Calculated properties

Compound	Case	Method	Remark	Result
amorphous Al2O3 with 7.2 OH/nm²	reaction SiMe2Cl2 → SiMe2Cl* + Cl* (with one of the surface's OH pulled off it and onto the Si in the product's settled form, so that the unit has no bond to the surface; SiMe2Cl2 = dichlorodimethylsilane), 1.11 nm² supercell	r2SCAN+rVV10	one patch of a glass that a learned potential made; the slab has a lower form	Bader partial charge on the reacting Al atom in the transition-state structure 2.58 e; Bader partial charge on the reacting O atom in the transition-state structure -1.47 e; Bader partial charge on the reacting Si atom in the transition-state structure 2.94 e; Bader partial charge on the reacting Cl atom in the transition-state structure -0.78 e
bare Mo(110)	reaction AlCl3 → AlCl2* + Cl* at a full inhibitor layer of aniline (bound by aniline → C6H6N* + ½ H2; 2.6 per nm²), 1.54 nm² cell	r2SCAN+rVV10	the inhibitors move aside, over an unknown barrier	Bader partial charge on the reacting Al atom in the transition-state structure 2.02 e; Bader partial charge on the reacting Cl atom in the transition-state structure -0.72 e